Computed values

Compound	Space group	Case	Theory	Result
PtNb2	I4/mcm	-	PBEsol	lowest optical phonon at the zone centre (negative if imaginary) 88.65 cm⁻¹
NaKCsAs	P-3m1	lattice fixed to that of CsKNaP	MACE-MPA-0 (machine-learned potential)	lowest optical phonon at the zone centre (negative if imaginary) 31.39 cm⁻¹
WV6O12	R-3	-	r2SCAN	lowest optical phonon at the zone centre (negative if imaginary) 160.6 cm⁻¹
PdCs2H3Cl	Amm2	-	AM05	lowest optical phonon at the zone centre (negative if imaginary) 45.83 cm⁻¹
SbNO	P32	-	r2SCAN	lowest optical phonon at the zone centre (negative if imaginary) 111.2 cm⁻¹; mean electronic relative permittivity 4.614; long-wavelength refractive index (mean over directions) 2.148
In3Al2P2As3	R3m	+1% biaxial strain in the (0001) plane	PET-OMat-S+D3(BJ) (machine-learned potential)	lowest optical phonon at the zone centre (negative if imaginary) 34.98 cm⁻¹
ordered InAs0.8Sb0.2	I-4m2	[001] axis strained uniaxially by +0.8%	GFN1-xTB (tight binding)	lowest optical phonon at the zone centre (negative if imaginary) -27.16 cm⁻¹
SnFeMnTa	F-43m	-	PET-OMat-S (machine-learned potential)	lowest optical phonon at the zone centre (negative if imaginary) 153.8 cm⁻¹
ZnCu2SiS2Te2	C2	-	PBEsol	lowest optical phonon at the zone centre (negative if imaginary) 63.93 cm⁻¹
Nb3Mo2TiC3	R3	-	MACE-MPA-0 (machine-learned potential)	lowest optical phonon at the zone centre (negative if imaginary) 136.8 cm⁻¹
AlMg3Ca2	R-3m	-	AM05	lowest optical phonon at the zone centre (negative if imaginary) 129.4 cm⁻¹
CaCdBi	I4/mmm	-	PET-OMAD-S (machine-learned potential)	lowest optical phonon at the zone centre (negative if imaginary) 34.18 cm⁻¹
Ga3In2As4Sb	R3m	-	r2SCAN	lowest optical phonon at the zone centre (negative if imaginary) 30.27 cm⁻¹
hexagonal zirconium monoxide	P-62m	-	PET-OMat-S (machine-learned potential)	lowest optical phonon at the zone centre (negative if imaginary) 191.7 cm⁻¹
VTaNb	Imma	-	HSE06	lowest optical phonon at the zone centre (negative if imaginary) 103.0 cm⁻¹
AlYPAs	R3m	-	PBEsol	lowest optical phonon at the zone centre (negative if imaginary) -30.41 cm⁻¹; mean electronic relative permittivity 9.234; long-wavelength refractive index (mean over directions) 3.039
CuIr2Y2	Immm	-	PET-OMat-S (machine-learned potential)	lowest optical phonon at the zone centre (negative if imaginary) 90.27 cm⁻¹
Na2ScInBr6	R3	-	r2SCAN	lowest optical phonon at the zone centre (negative if imaginary) 37.29 cm⁻¹; mean electronic relative permittivity 3.680; long-wavelength refractive index (mean over directions) 1.918
VTiHfN3	P3m1	(0001)-plane biaxial strain: +1.6%	PBEsol	lowest optical phonon at the zone centre (negative if imaginary) 136.9 cm⁻¹
CaYIr4	F-43m	+2% biaxial strain in the (001) plane	HSE06	lowest optical phonon at the zone centre (negative if imaginary) -33.21 cm⁻¹
Sc4AsSe3	Cmmm	+3% biaxial strain parallel to (001), zero out-of-plane strain	r2SCAN	lowest optical phonon at the zone centre (negative if imaginary) 87.69 cm⁻¹
IrKS2	R3m	[0001] axis strained uniaxially by +1.5%	PET-OMAD-S+D3(BJ) (machine-learned potential)	lowest optical phonon at the zone centre (negative if imaginary) 114.2 cm⁻¹
AlGaInAs3	P63mc	-	PET-OMat-S (machine-learned potential)	lowest optical phonon at the zone centre (negative if imaginary) 30.75 cm⁻¹
Mn3Co4Ge	I4/mmm	+0.8% biaxial strain in the (100) plane	PET-OMat-S (machine-learned potential)	lowest optical phonon at the zone centre (negative if imaginary) 158.6 cm⁻¹